Formula  Case  Method  Remark  Diffusion barrier for 10 Å of travel starting at the global-minimum site [eV]
an extra Pb atom in amorphous SiO2  charge +1, mean over cells  PBEsol on r²SCAN geometries  the same calculation in r2SCAN missed its lab check; a learned potential made the glass  0.82